Formula	Symmetry	System	Theory	Remark	Surface energy [J/m2]
Ba3Ge4 (010)	Immm	12.4 Å thick film	HISS	doubtful: it includes the strain energy of another functional's geometry	0.78